DFT results

GGA-PBE gives PdCs$_{2}$C$_{2}$ (space group P$\bar{3}$m1) (remark: doubtful) a harmonic mean of the directional hole effective masses of 0.630 mₑ.

GGA-PBEsol predicts that InGaO$_{3}$ II has a harmonic mean of the directional hole effective masses of 1.570 mₑ.

DFT-LDA gives WMoSeSTe2 (space group P3m1) (2 + 2 superlattice) (remark: doubtful: the gap is so narrow that the bands may be inverted) a harmonic mean of the directional hole effective masses of 1.181 mₑ.

GGA-PBE predicts that ScGaAs$_{2}$ (space group R3m) has a harmonic mean of the directional hole effective masses of 0.288 mₑ.

RPBE predicts that ordered Mo$_{0.5}$W$_{0.5}$S$_{0.5}$Se$_{1.5}$ (space group P3m1) (1 + 1 superlattice) has a harmonic mean of the directional hole effective masses of 0.800 mₑ.

r²SCAN predicts that Sn2SeS (space group Pmc21) has a harmonic mean of the directional hole effective masses of 0.613 mₑ.

GGA-PBEsol predicts that CuAu-ordered Ga2PAs (space group P-4m2) has a harmonic mean of the directional hole effective masses of 0.143 mₑ.

GGA-PBE predicts that CuAu-ordered Al$_{0.5}$Ga$_{0.5}$N (1 + 1 superlattice) has a harmonic mean of the directional hole effective masses of 0.484 mₑ.

GGA-PBEsol gives BaSrTiSnO6 (space group P4/mmm) (2 + 2 superlattice) (remark: doubtful) a harmonic mean of the directional hole effective masses of 1.547 mₑ.

GGA-PBE gives ordered ScCd$_{0.5}$Hg$_{0.5}$InC$_{2}$ (space group P$\bar{4}$m2) (1 + 1 superlattice) (remark: doubtful: the gap is so narrow that the bands may be inverted) a harmonic mean of the directional hole effective masses of 0.888 mₑ.

GGA-PBE predicts that HfGeSi2O8 (space group Pmm2) (2 + 2 superlattice) has a harmonic mean of the directional hole effective masses of 1.599 mₑ.

GGA-PBE predicts that AlGaScBP$_{4}$ (space group Pm) (1 + 1 superlattice) (remark: doubtful) has a harmonic mean of the directional hole effective masses of 0.869 mₑ.